First-principles data

4H-SiC, hydrogen interstitial adjacent to a vanadium-on-silicon substitution, 4H structure, charge state +2, at the silicon site coordinated by 4 carbon atoms at 1.88 to 1.89 Å; r2SCAN (remark: such values missed their lab check; the frozen core may make Si's shifts 10 to 20% too large); initial-state contribution to the Si 2p XPS binding-energy shift from the pristine crystal, averaged over 3 atoms 3.1 Å from the defect centre: 0.52 eV; initial-state contribution to the Si 2p XPS binding-energy shift from the pristine crystal, averaged over 3 atoms 3.2 Å from the defect centre: 1.20 eV; initial-state Si 2p core-level binding energy shift relative to the pristine crystal for an atom 5.1 Å from the defect center: 1.24 eV